DFT results

BIn₂PSb₂ [P3m1] / PBE / electronic density of states near the Fermi level (within about 0.2 eV) 0.140 states/eV per atom
Si₂Zr [Fddd], (001) surface plane, 11.2 Å slab / r2SCAN / electronic density of states near the Fermi level (within about 0.2 eV) 0.432 states/eV per atom
cubic Mg₂Sn, (110) surface plane, 7.1 Å slab / r2SCAN (remark: doubtful) / electronic density of states near the Fermi level (within about 0.2 eV) 0.131 states/eV per atom
EuTe [Fm-3m] / PBEsol (remark: doubtful) / electronic density of states near the Fermi level (within about 0.2 eV) 0.731 states/eV per atom / spin polarisation near the Fermi level 83.32 %